First-principles data

When a nanosheet of hexagonal BiTeI (space group P63mc) (4 layers thick) is calculated with rVV10, the mean electron mass is 0.31 m_e.
When monoclinic Li2SiGeO5 (space group Cc) is calculated with WC, the mean electron mass is 0.57 m_e.
We ran mBJ on rhombohedral Na2TaNbO6 (space group R3) (remark: doubtful) and found that its mean electron mass is 3.90 m_e.
We ran r2SCAN on tetragonal NaAgCl2 (space group P4/mmm) and found that its mean electron mass is 0.32 m_e.
We ran PBE+D3 on monoclinic MgZnCd3O5 (space group Cm) (remark: doubtful: the gap is so narrow that the bands may be inverted) and found that its mean electron mass is 0.08 m_e.
We ran r2SCAN on a sheet of Ga8TeSe3S4 and found that its mean electron mass is 0.34 m_e.
When In4AlP5 (space group R3m) is calculated with r2SCAN, the mean electron mass is 0.10 m_e.
When Mg2CdZnS2O2 (space group Pm) is calculated with PBEsol, the mean electron mass is 0.21 m_e.